CsRbAuP (space group P2_1/m, #11) by r²SCAN+rVV10 => mh* (19° from c) 1.1 m_e, effective hole mass parallel to b 1.3 m_e, effective mass of holes at 19° to the bc-plane normal 4.0 m_e